Calculated properties

r2SCAN meta-GGA gives BaAgScSe2S (Cmcm, no. 63) an electron effective mass of 0.84 m_e.

HSE06 hybrid DFT gives K3NaPd2F9 (P-3m1, no. 164) a theoretical E_g of 1.32 eV.

HSE06 hybrid DFT predicts that Tl3PbNi2F9 (P-3m1) has a theoretical E_g of 4.82 eV.

r2SCAN+rVV10 gives Cs6ZnCl8 (R-3, no. 148) a formation energy per atom of -2.12 eV/atom.

r2SCAN meta-GGA gives Nb4Rh5In (P4/mmm) a Nb 4d projected DOS at the Fermi level (states/eV per Nb atom) of 1.02, a Rh 4d projected DOS at the Fermi level (states/eV per Rh atom) of 0.43, an In 5s projected DOS at the Fermi level (states/eV per In atom) of 0.033 and an In 5p projected DOS at the Fermi level (states/eV per In atom) of 0.15.

r2SCAN meta-GGA gives Ca6PdAg5 (Cmmm, no. 65) an absorptive part of the interband relative permittivity at 0.5 eV of 6.8, an absorptive part of the interband relative permittivity at 0.75 eV of 5.1, an absorptive part of the interband relative permittivity at 1 eV of 7.4, an absorptive part of the interband relative permittivity at 1.25 eV of 10, an absorptive part of the interband relative permittivity at 1.5 eV of 15 and an absorptive part of the interband relative permittivity at 2 eV of 6.4.

r2SCAN meta-GGA predicts that Tm2Ni3Si5 (Ibam, no. 72) has an abs. cross section per particle volume (small sphere in water, 400–700 nm) of 13 μm²/μm³ and an abs. cross section per particle volume (small sphere in water, 700–1350 nm) of 5.9 μm²/μm³.

r2SCAN+U predicts that Ca2BiMnO6 (C2/m, no. 12) has an electron effective mass of 1.10 m_e.